Computed values

Compound, Space group, experiment, Functional, Result
orthorhombic Cd(HCO₂)₂, "Imm2, no. 44", -, HSE06, theoretical direct band gap 5.53 eV
rhombohedral TiCrN₂, "R-3m, no. 166", -, r²SCAN, average volume per atom 9.2 Å^3/atom
monoclinic LiSeH, "Cc, no. 9", -, G0W0@r2SCAN (with r2SCAN's spin-orbit coupling added), theoretical minimum direct band gap (G0W0+SOC) 5.27 eV; theoretical difference between the direct and fundamental band gaps (G0W0+SOC) 0.00 eV
tetragonal CdTl₂SiTe₄, "I-42m, no. 121", "density = 7.075 g/cm³ (tetragonal, X-ray density)", r2SCAN+rVV10, ρ_calc 6.99 g cm⁻³; ΔE vs. competing phases -20 meV/atom; E_coh 2.96 eV/atom
AlGeTe3, P-1, -, r2SCAN+D4, average volume per atom 33.1 Å^3/atom
tetragonal RuLi₂Si, "P4₂/mmc, no. 131", -, r²SCAN, average volume per atom 12.1 Å^3/atom
tetragonal Ir₂LuGe₂, "I4/mmm, no. 139", -, r²SCAN, magnetization M 0.00 Bohr magnetons per atom
InAlTeO6, P312, -, HSE06, theoretical direct band gap 4.13 eV; ρ_calc 6.12 g cm⁻³; ΔE vs. competing phases 10 meV/atom
orthorhombic AuNa₂P, "Cmcm, no. 63", -, r²SCAN, theoretical band gap E_g 0.51 eV
monoclinic HfTe₃, "C2/m, no. 12", -, rev-vdW-DF2, average volume per atom 30.2 Å^3/atom
hexagonal CuCaSi, "P6₃/mmc, no. 194", -, "r2SCAN, from the optical spectrum", intraband plasma energy ħω_p 5.17 eV
tetragonal AuPt₂Lu, "I4/mmm, no. 139", -, r²SCAN, theoretical band gap E_g 0.00 eV
orthorhombic SnMgCa, "Pnma, no. 62", -, r2SCAN+rVV10, enthalpy of formation -0.66 eV/atom
trigonal Ag₂YLiP₂, "P-3m1, no. 164", -, r2SCAN+rVV10, largest principal effective mass of holes 0.765 m₀; energy separation to the next band at the valence band maximum 0.00 eV; limited electron DOS mass 0.78 m₀
CaAc2Te3, Immm, -, r2SCAN+rVV10, average volume per atom 35.5 Å^3/atom
LiAgMgS2, P3m1, -, r²SCAN, conduction-band effective mass 0.23 m₀